With HSE06 with spin–orbit coupling, we obtain for holes in barytocalcite Ba0.5Ca0.5CO3 a Seebeck coefficient (1e+18 cm⁻³ doping, 900 K) of 770 μV K⁻¹, a Seebeck coefficient (1e+19 cm⁻³ doping, 900 K) of 572 μV K⁻¹, a Seebeck coefficient (1e+20 cm⁻³ doping, 900 K) of 374 μV K⁻¹ and a Seebeck coefficient (1e+21 cm⁻³ doping, 900 K) of 183 μV K⁻¹.

With r2SCAN, we obtain for Ga4SnS7 (Pc) a largest ωLO among the polar modes of 408 1/cm.